First-principles data

Within r²SCAN, CaPd2As2 (P4/mmm) is found to have a colour CIELAB (L*) of 72, a colour CIELAB (a*) of -2, a colour CIELAB (b*) of 13 and a colour CIELAB (C*) of 13.